Simulation summary

With hybrid DFT (HSE06), we obtain for a Ca–N defect pair (CaHf–NO) in monoclinic HfO2 (charge +2, spin 1/2, on the O site with 3 Hf at a mean 2.08 Å, about C1 symmetry, nucleus: Hf with 6 O at 2.01 to 2.24 Å, 3.14 Å from the atom with the most spin) a net spin on the atom (in its Voronoi cell) of 0.009 electrons, a net s spin on the atom (in its PAW sphere) of 0.001 electrons, a net p spin on the atom (in its PAW sphere) of 0.001 electrons and a net d spin on the atom (in its PAW sphere) of 0.008 electrons. With r²SCAN on HSE06 geometries, we obtain for Al substituting for Y (AlY) in cubic Y2O3 in Ia-3, cubic (charge +1, spin 1/2, on the Y site with 6 O at a mean 2.28 Å, about C1 symmetry, nucleus: Y with 6 O at 2.23 to 2.40 Å, 2.34 Å from the atom with the most spin) a net spin on the atom (in its Voronoi cell) of -0.007 electrons. Calculations on Ga on Si's site next to interstitial Cr in diamond cubic Si in Fd-3m (charge +1, spin 2, about Cs symmetry, nucleus: Si with 4 Si at 2.33 to 2.36 Å, 4.85 Å from the atom with the most spin, mean of 2 alike) with DD-PBE0 on HSE06 geometries yield a net spin on the atom (in its Voronoi cell) of 0.015 electrons. With hybrid DFT (HSE06), we obtain for a substitutional Ni impurity (NiC) in C in Fd-3m, cubic (charge -1, spin 3/2, about Td symmetry, nucleus: Ni with 4 C at 1.77 Å, part of the defect and with the most spin) a net spin on the atom (in its Voronoi cell) of 1.450 electrons, a net s spin on the atom (in its PAW sphere) of 0.001 electrons, a net p spin on the atom (in its PAW sphere) of 0.223 electrons and a net d spin on the atom (in its PAW sphere) of 1.117 electrons. With r²SCAN on HSE06 geometries, we obtain for a Mg–Sc defect pair (MgSi–ScSi) in 4H-SiC (4H polytype, charge +1, spin 2, on the hexagonal site of Si and the quasi-cubic site of Si, about Cs symmetry, nucleus: C with 3 Si at 1.85 to 1.87 Å and 1 Mg at 2.12 Å, 5.84 Å from the atom with the most spin, mean of 2 alike) (remark: the ground state is unsure) a net spin on the atom (in its Voronoi cell) of 0.458 electrons. With r²SCAN on HSE06 geometries, we obtain for F on O's site next to F on O's site in monoclinic ZrO2 in P21/c (charge +1, spin 1/2, on the O site with 3 Zr at a mean 2.09 Å and the O site with 3 Zr at a mean 2.09 Å, about C1 symmetry, nucleus: F with 3 Zr at 2.20 to 2.29 Å and 1 O at 2.49 Å, part of the defect, 2.21 Å from the atom with the most spin) a net spin on the atom (in its Voronoi cell) of 0.012 electrons. Calculations on Tc substituting for Mg (TcMg) in MgO in Fm-3m, cubic (charge +2, spin 3/2, about Oh symmetry, nucleus: Tc with 6 O at 2.02 Å, part of the defect and with the most spin) with r²SCAN on HSE06 geometries yield a net spin on the atom (in its Voronoi cell) of 2.313 electrons. With PBEsol on HSE06 geometries, we obtain for a vacancy of Ge next to interstitial H in diamond-cubic Ge in Fd-3m (at the measured lattice, charge -2, spin 1/2, about Cs symmetry, nucleus: Ge with 4 Ge at 2.45 to 2.49 Å, 4.31 Å from the atom with the most spin, mean of 2 alike) (remark: probably depends on the cell's size; sensitive to the k-mesh) a net spin on the atom (in its Voronoi cell) of 0.030 electrons.